Computed values

At the HSE06 hybrid DFT level, a (10-11)-oriented surface of PdGeF6 in R-3, #148 (terminated by a half-occupied layer of Pd over F, from the bulk band edges) shows an EA of 6.31 eV.